Q: What does mBEEF give for CoAsO$_4$ (C2/m, #12) (remark: doubtful: it includes the strain energy of another functional's geometry)?
A: The energy relative to the P2/m phase is 0.23 meV atom⁻¹.

Q: What does HSE03+SOC give for SnSTe (R$\bar{3}$m, #166) (remark: doubtful: it includes the strain energy of another functional's geometry)?
A: The energy relative to the P2/m phase is 52.72 meV atom⁻¹.